DFT results

## rhombohedral CdAl2SnO6 [R3], Va_Sn^{×} defect, supercell of 40 atoms
DD-r2SCANH results
calculated widest gap near the Fermi level: 1.796 eV
calculated gap between filled and empty levels: 0.000 eV
net spin moment of the cell: 4 μB
largest spin moment on one atom: 0.773 μB

## rhombohedral CdZn5Te6 [R3], Ga_Zn defect (site 3 of 3), substituted fraction x = 1/20
HSE06 results
calculated widest gap near the Fermi level: 1.378 eV
largest spin moment on one atom: 0.193 μB

## tetragonal K3NO3 [I4cm], Sr_K defect (6-fold site), x_Sr = 16.7%
M08-HX results
remark: doubtful
calculated widest gap near the Fermi level: 2.087 eV

## trigonal ordered PtS1.5Se0.5 [P3m1]
DD-r2SCANH results
calculated widest gap near the Fermi level: 0.655 eV
calculated gap between filled and empty levels: 0.655 eV

## Cu2CdSiS4 [Pmn21], Sn substituting for Cu, 1 in 8
HSE06 results
remark: doubtful: the cells may be in different spin or electronic states, so their differences needn't come from the stated change
calculated widest gap near the Fermi level: 1.681 eV
calculated gap between filled and empty levels: 0.000 eV
lab value: undoped Cu2CdSiS4 (wurtz-stannite, Pmn21): band gap = 2.45 eV (300 K, indirect)

## orthorhombic Ra2PdO3 [Immm], Va_O^{×} defect (next to 2 Pd), supercell of 30 atoms
HISS results
calculated widest gap near the Fermi level: 1.113 eV
calculated gap between filled and empty levels: 1.095 eV

## tetragonal Mg2AgInSe4 [I-42m]
HSE06 results
calculated widest gap near the Fermi level: 2.230 eV
calculated gap between filled and empty levels: 2.230 eV

## MgCdO2 [Pmmn], neutral O vacancy (next to 2 Cd and 4 Mg), 32-atom cell
GW (G₀W₀@r2SCAN) results
calculated widest gap near the Fermi level: 2.495 eV
calculated gap between filled and empty levels: 2.495 eV